Computed values

* tetragonal ordered Cs₀.₅Li₀.₅I (P4/nmm): DFT-r2SCAN lattice constant a 5.622 Å, lattice constant c 10.65 Å
* MgZn3S4 (I-42m), Au substituting for Mg, 1 in 4: DFT-r2SCAN lattice constant a 5.427 Å, lattice constant c 11.00 Å, mean distance from the doped site to its 4 nearest neighbours 2.468 Å, change in volume per atom -0.113 %